First-principles data

Formula, Space group, Case, Functional, Remark, Result
interstitial hydrogen in amorphous indium zinc oxide (In:Zn = 1:5), -, -, HISS, a learned potential made the glass; not checked against measurements, "site-to-site standard deviation of the minimum single-hop proton migration barrier to another O, q = +1 0.28 eV"
amorphous phase of In-Ga-Zn-O with 1:3:6 cation stoichiometry, -, "O atom (bonded to 1 Ga and 2 Zn at 1.85 to 1.91 Å), pristine structure from quench run 6", HSE06 on r2SCAN geometries, such values missed their lab check; a learned potential made the glass, NQCC C_Q for ¹⁷O -3.32 MHz
W, "Pm3̄n, No. 223", "A15-type structure, tensile axis [100], uniaxial stress state", PBEsol, past the first instability in r2SCAN, tensile Cauchy stress σ at a strain of 15% 42.5 GPa; tensile Cauchy stress σ at a strain of 17.5% 45.0 GPa; tensile Cauchy stress σ at a strain of 20% 46.7 GPa; tensile Cauchy stress σ at a strain of 22.5% 47.9 GPa; tensile Cauchy stress σ at a strain of 25% 48.7 GPa; tensile Cauchy stress σ at a strain of 27.5% 49.2 GPa
amorphous InZnO_x (In/Zn = 5/1), -, "O atom (bonded to 3 In and 1 Zn; 3.29 Å from the defect) at an O vacancy (charge 0; the missing O was bonded to 3 In; nearest metals In at 1.8 Å, In at 1.9 Å, In at 2.2 Å, Zn at 3.4 Å and Zn at 3.5 Å)", LAK on r2SCAN geometries, such values missed their lab check; a learned potential made the glass; it may ionize in a larger cell; includes a lasting rearrangement of the glass, NQCC C_Q for ¹⁷O -3.09 MHz
the gas-phase dissociation La(NHMe)3 → La(NHMe)2 + NHMe, -, -, PBE0-D3(BJ)//ωB97X-D3(BJ), not checked against measurements, bond dissociation energy at 0 K 3.50 eV
elementary step *CH₃CH₂OH → *CH₃CHOH + *H on Rh(111) in the presence of 1.9 adsorbed MeCp per nm², -, surface cell area 1.57 nm², rev-vdW-DF2, this method missed its lab check on clean surfaces' barriers; any barrier to entering the layer is left out, transition-state energy referenced to the vapour-phase reactant 0.03 eV
amorphous In2O3, -, "In atom (bonded to 6 O at 2.06 to 2.34 Å) (the higher in coupling of 2 such), defect-free, quenched sample 6", r2SCAN, "such values missed their lab check, which had only other elements; a learned potential made the glass", ¹¹⁵In nuclear quadrupole coupling constant (C_Q) 182 MHz; electric field gradient asymmetry parameter 0.65
zb-ZnO with 8.33% S on the anion sublattice, -, "Zn₄₈O₄₄S₄ supercell, cell shape and volume relaxed to zero stress", r2SCAN, not checked against measurements, relative energy (wurtzite phase = 0) 18.9 meV per formula unit